Computed values

| Compound | Symmetry | Method | Remark | Electron effective mass [electron masses] |
|---|---|---|---|---|
| MgCd2Zn2O5 | Imm2 | WC | - | 0.12 |
| K2HgSiSe4 | I-42m | GGA-PBEsol | doubtful | 0.51 |
| YGeTe3 | P-31m | HSE06+D3(BJ) | - | 0.39 |
| RbKCa2P2 | P4mm | HSE | - | 0.28 |
| MgAg2SiTe4 | I-4 | GGA-PBEsol | - | 0.10 |
| Zn3Pb3Se5Te | P3m1 | GGA-PBEsol | - | 0.65 |
| Zn3PCl2I | Pm | GGA-PBEsol | - | 0.24 |
| RbCdP | P4/nmm | GGA-PBEsol | - | 0.10 |